DFT results

crystal  case  theory  remark  result
clean TiC(100) surface  etch step HCl(g) → Cl (on 1 Ti) + H (on 1 C) (HCl breaking its H-Cl bond), simulation cell with a 1.21 nm² cross-section parallel to the surface  r2SCAN+rVV10  not checked against measurements; no saddle was found  activation energy from the initial state 0.00 eV
the reaction Ir(C2H4)2(acac)(g) + 23/2 N2O(g) → Ir(s) + 2 C2H4(g) + 5 CO2(g) + 23/2 N2(g) + 7/2 H2O(g)  acac: acetylacetonate  ωB97M(2) with measured sublimation enthalpies  the same calculation in ωB97M-V missed its lab check  heat of reaction at 298 K (ΔH) -34.65 eV